{"formula": "AlH₃(N(CH₃)₃) adsorbed on Al/Co-terminated CoAl(110) precovered with 3.3 CH₂CHCH₂ per nm²", "case": "0.91 nm² cell", "xc": "r²SCAN+rVV10//rev-vdW-DF2", "remark": "the same calculation in rev-vdW-DF2 missed its lab check on clean surfaces; it may split as it lands; the slab's lower magnetic state isn't used", "adsorption energy relative to that on the clean surface (positive = destabilized) [eV]": 0.60}
{"formula": "single Ir atom on free-standing graphene with a six-atom vacancy (one ring removed) whose 6 edge atoms are substituted by O", "xc": "RPBE on r²SCAN+rVV10 geometries", "remark": "not checked against measurements; a trap on the path costs more to leave; assumes that the spin changes freely", "penetration barrier through the sheet from the landing site [eV]": 1.72}